[GGA-PBEsol] ordered Cs₁.₅K₀.₅AgAs (Pm, monoclinic), constrained to the Cs₃KAg₂P₂ lattice (remark: doubtful): electron effective mass m* = 0.33 m_0
[HSE06 hybrid DFT] Cd2Mg6S5Te3 (P3m1), +0.5% biaxial strain in the (0001) plane: electron effective mass m* = 0.28 m_0